AlIn2As3(110) surface in No. 36, 4.1 Å film by PBEsol => electron affinity 3.51 eV
ordered ZnSe0.6Te0.4(11-20) surface in No. 160, 6.2 Å film by vdW-DF => electron affinity 3.34 eV